[HSE06 on r²SCAN geometries] amorphous InGaZnO4 (cooled at 3 K/ps), Ga atom (bonded to 5 O; 3.11 Å from the defect) at an O vacancy (charge +2; the missing O was bonded to 3 In and 1 Zn; nearest metals In at 2.2 Å, In at 2.3 Å, In at 2.6 Å, Zn at 2.7 Å and Ga at 3.1 Å) (remark: such values missed their lab check; a learned potential made the glass): ⁷¹Ga C_Q = 20.9 MHz